DFT results

1. PtSBr2 (P21/m): r²SCAN+rVV10 ⟨d<sub>NN</sub>⟩ (S site, 4-fold coordination) 2.471 Å
2. MgCdHgS3 (Cm): r2SCAN ⟨d<sub>NN</sub>⟩ (S site, 4-fold coordination) 2.521 Å
3. AgInS2O8 (C2/m): HSE06 ⟨d<sub>NN</sub>⟩ (S site, 4-fold coordination) 1.473 Å
4. BeCuGaS<sub>3</sub> (Cm): HSE06 ⟨d<sub>NN</sub>⟩ (S site, 4-fold coordination) 2.243 Å
5. Mg<sub>2</sub>S<sub>3</sub>Zn (Cc): HSE06 ⟨d<sub>NN</sub>⟩ (S site, 4-fold coordination) 2.419 Å